First-principles data

Calculations on GeSn2C3 in P1 with r2SCAN meta-GGA yield a density of states within about 0.4 eV of the Fermi level of 0.221 states/eV per atom. Calculations on CrPt₅(101) in P4/mmm (10.6 Å film) with r²SCAN+rVV10 yield a density of states within about 0.2 eV of the Fermi level of 1.133 states/eV per atom, a spin polarisation near the Fermi level of 28.71 % and a largest spin moment on one atom of 3.313 μB. With HSE06 hybrid DFT, we obtain for a neutral native Sr interstitial in Sr₂NiH₅ in I4mm (32-atom cell) (remark: doubtful) a net spin moment of the cell of 3.911 μB. Calculations on a neutral Au vacancy (next to 6 Au and 8 Zn) in NiAu4Zn3 in P4/mmm (32-atom cell) with OFR2 yield a density of states within about 0.4 eV of the Fermi level of 0.464 states/eV per atom.